| Compound | Space group | Case | Theory | Result |
|---|---|---|---|---|
| HfK2PbTe4 | P2/m | pressure: 0.5 GPa | HSE06 hybrid DFT | lowest zone-center optical phonon frequency (negative if imaginary) 37.51 cm⁻¹ |
| ZnCd3SeTe3 | Pmm2 | - | PET-MAD-S 1.6 (machine-learned potential) | lowest zone-center optical phonon frequency (negative if imaginary) 28.46 cm⁻¹ |
| NbO4Sr2 | I4/mmm | under uniaxial strain of -1% in the [110] direction | HSEsol | lowest zone-center optical phonon frequency (negative if imaginary) 89.67 cm⁻¹ |
| PtS8SnZr2 | P3m1 | lattice fixed to that of Zr2SnPtSe8 | r2SCAN+D3(BJ) | lowest zone-center optical phonon frequency (negative if imaginary) 10.55 cm⁻¹ |
| NaCaAlH6 | F-43m | on the lattice of NaSrAlH6 | r2SCAN meta-GGA | lowest zone-center optical phonon frequency (negative if imaginary) -439.0 cm⁻¹; direction-averaged optical dielectric constant 3.653; directionally averaged long-wavelength refractive index 1.911; birefringence (ne − no) 0.000 |
| AlMnNiRu | F-43m | under uniaxial strain of +1.5% in the [001] direction | HSE06 hybrid DFT | lowest zone-center optical phonon frequency (negative if imaginary) 198.7 cm⁻¹ |
| InAlSb2 | P-4m2 | - | HSE06 hybrid DFT | lowest zone-center optical phonon frequency (negative if imaginary) 41.24 cm⁻¹ |
| Be2Hg4TeSe5 | Cm | -1.5% biaxial strain in the (001) plane | GGA-PBEsol | lowest zone-center optical phonon frequency (negative if imaginary) 25.46 cm⁻¹ |
| Au4Mg3Y | P4/mmm | - | PET-OMAD-S (machine-learned potential) | lowest zone-center optical phonon frequency (negative if imaginary) 30.67 cm⁻¹ |
| In3Ni2 | P-3m1 | - | HSE06 hybrid DFT | lowest zone-center optical phonon frequency (negative if imaginary) 110.0 cm⁻¹ |
| BLaN2 | R-3m | - | r2SCAN meta-GGA | lowest zone-center optical phonon frequency (negative if imaginary) 197.4 cm⁻¹; isotropic average of the lattice thermal conductivity tensor at 300 K 16.74 W/(m·K); 300 K lattice thermal conductivity (LTC) transverse to the c axis 15.48 W/(m·K); average lattice thermal conductivity of the isotopically pure crystal at 300 K 16.79 W/(m·K) |
| RbCO3 | R-3c | -3.6% biaxial strain in the (11-20) plane, other dimensions held | r2SCAN meta-GGA | lowest zone-center optical phonon frequency (negative if imaginary) -46.87 cm⁻¹ |
| Ag3RbS2 | P-4m2 | pressure: 0.5 GPa | r2SCAN meta-GGA | lowest zone-center optical phonon frequency (negative if imaginary) -71.82 cm⁻¹ |
| Zr3S3Se2Te | Cm | +1.5% biaxial strain in the (001) plane | rVV10 | lowest zone-center optical phonon frequency (negative if imaginary) 53.18 cm⁻¹ |
| AlGa5PSb5 | P3m1 | - | GGA-PBEsol | lowest zone-center optical phonon frequency (negative if imaginary) 28.85 cm⁻¹; isotropic average of the lattice thermal conductivity tensor at 300 K 13.84 W/(m·K); 300 K lattice thermal conductivity (LTC) transverse to the c axis 15.55 W/(m·K); average lattice thermal conductivity of the isotopically pure crystal at 300 K 14.07 W/(m·K) |
| Ag2Br4Cl2Hf | C2/m | - | r2SCAN meta-GGA | lowest zone-center optical phonon frequency (negative if imaginary) 15.21 cm⁻¹; direction-averaged optical dielectric constant 3.929; directionally averaged long-wavelength refractive index 1.982 |